* dried a-SiO₂ substrate with strained Si exposed at the surface and free OH at 1.4 groups/nm², reaction SiH3Me → SiH2Me* + H* (opening one of the surface's Si-O bonds; SiH3Me = methylsilane), 1.45 nm² surface unit cell, gas-phase pressure of 10 Pa: transition-state theory on optB88-vdW//r²SCAN+rVV10 (remark: r2SCAN+rVV10 missed its lab check on sticking probabilities; one patch of a glass that a learned potential made; the slab has a lower form) Arrhenius activation energy Ea with the adsorbed state as initial state, T = 250 °C 0.35 eV, base-10 logarithm of the unimolecular rate constant from the adsorbed state in s⁻¹ at 250 °C 7.4, log10(k_rev/s⁻¹) at 250 °C -2.1, log10 of the forward turnover frequency in s⁻¹ at 250 °C, neglecting the reverse reaction 1.0
* aluminium arsenide in F4̄3m, no. 216, (111) coherent twin boundary, rotational twin, n-type, carrier concentration 10×10^20 cm^-3: r²SCAN excess volume per unit fault area, ΔV/A 0.01 angstrom
* gaseous GeH2(CO): PBE0-D3(BJ) central-atom-to-ligand Ge-H distance 1.580 angstrom, central-atom-to-ligand Ge-C distance 2.006 angstrom, IAO partial charge of the central Ge atom 0.02 e, atoms-in-molecules (AIM) charge of the central Ge atom 0.82 e
* diamond cubic elemental silicon, (S(Si) + Oᵢ) complex, charge +1, spin 1/2, about C1 symmetry, nucleus: Si with 4 Si at 2.35 to 2.36 Å, 3.64 Å from the atom with the most spin: HSE (remark: the isotropic part lacks core polarization) ²⁹Si HFC Axx (principal value of smallest magnitude) -32.4 MHz, intermediate-magnitude principal value of the ²⁹Si hyperfine tensor -34.5 MHz, ²⁹Si A-tensor eigenvalue of greatest magnitude -41.6 MHz
* a-Al₂O₃ with a surface OH coverage of 7.2 per nm², MoO2Cl2 adsorbed on a full inhibitor layer of (diethylamino)trimethylsilane (bound by SiMe3(NEt2) + H* → SiC3H9* + C4H11N; 2.7 per nm²), simulation cell cross-section 1.11 nm²: transition-state theory on r²SCAN+rVV10 (remark: not checked against measurements; one patch of a glass that a learned potential made; the slab has a lower form; with estimated vibrations) log10 k_des (k_des in s⁻¹) for desorption of the intact molecule at 250 °C 12.6
* single Si adsorbate per surface cell on the (110) surface of CsCl-type IrAl, periodic surface cell of 101 Å²: r²SCAN + Boltzmann transport (remark: this method missed its lab check on pure metals; a wider cell would probably scatter more) surface diffuseness 1 − p (0 = fully specular) 0.315, dρ/d(1/t) per surface in the thick-film limit, averaged over transport directions 13.68 μΩ cm nm, surface-scattering contribution to the resistivity–thickness product per surface, thick-film limit, current along [001] 7.84 μΩ cm nm, surface-scattering contribution to the resistivity–thickness product per surface, thick-film limit, current along [11̄0] 19.32 μΩ cm nm, effective diffuse-scattering area per defect 6.7 Å², increase in ρt over the clean surface, normalized to 1 defect per nm² 2.93 μΩ cm nm
* bare m-HfO₂(1̄11), band of the rock of CH3 bonded to Si (mixed with the antisymmetric Si-C stretch of CH3 bonded to Si; the 2nd highest in wavenumber of 3 such; 2 modes per cell) at the reacting site after the step SiMe3(NMe2) → SiMe3* + NMe2*, supercell cross-section 1.3 nm²: r²SCAN+rVV10 (remark: the product may have lower forms) portion of the band attributable to the stated motion 66 %
* bare Ru(0001), inhibitor layer of N,N-dimethylaniline (bound by PhNMe2 → C8H10N* + ½ H2), 1.57 nm² cell: RPBE//r²SCAN+rVV10 (remark: r2SCAN+rVV10 missed its lab check on layers' densities and losses) incremental reaction energy per molecule from 0 to 0.6 molecules per nm² -0.37 eV, incremental reaction energy per molecule from 0.6 to 1.3 molecules per nm² 0.24 eV, incremental reaction energy per molecule from 1.3 to 1.9 molecules per nm² 1.52 eV, incremental reaction energy per molecule from 1.9 to 2.5 molecules per nm² 2.55 eV
* tungsten monocarbide in P6̄m2, no. 187, freestanding [21̄1̄0]-oriented nanowire, 0.6 nm in diameter,, longitudinal transport at 300 K, one 8-atom W₄C₄ unit per period: r²SCAN (remark: not checked against measurements) ballistic conductance 4.00 G₀, specific ballistic conductance Gb/A 1.08 ×10¹⁵ S/m², bulk-normalized ballistic conductance per area 4.09, conductivity relative to bulk at the same constant relaxation time 5.27
* aqueous-phase Si-H cleavage reaction between HF and the Si(GeH₃)₂(SiH₃)-H cluster representing SiGe, associative pathway, 3 additional explicit waters, etchant concentration 1 mol/L: PBE0-D3(BJ)/SMD//B3LYP-D4 (remark: this method missed its lab check) ΔG‡(25 °C, largest rise from reactants or any earlier minimum) 83.9 kJ mol⁻¹, log10 of the per-bond transition state theory rate in s⁻¹ at 25 °C in 1 M etchant -1.9
* gaseous RhCp(CO)⁺, cation of: carbonyl(cyclopentadienyl)rhodium: ωB97M-V//ωB97X-D3(BJ) 2S+1 (ground state) 2
* surface reaction CH₃C_ads → CH₃_ads + C_ads at the Al-terminated (100) surface of RuAl: harmonic transition-state theory on r²SCAN+rVV10//rev-vdW-DF2 (remark: the same calculation in rev-vdW-DF2 missed its lab check on barriers) log10 of the forward rate coefficient in s⁻¹ at 200 °C 0.2, log10 of the forward rate coefficient in s⁻¹ at 300 °C 2.6, log10 of the forward rate coefficient in s⁻¹ at 400 °C 4.3, common logarithm of the rate constant of the back reaction in s⁻¹ per site, at 300 °C and unit coverages 1.3